First-principles data

We ran r2SCAN+rVV10 on Zr(NMe2)4 adsorbed on α-cristobalite SiO2(101) with 2.4 OSiMe3 and 2.4 OH per nm² (0.61 intact molecules per nm²) (remark: one of several forms of this termination) and found that its shortest nonbonded distance from adsorbate Zr to surface H is 3.03 Å and its largest change in Zr-N bond length on adsorption is 0.015 Å.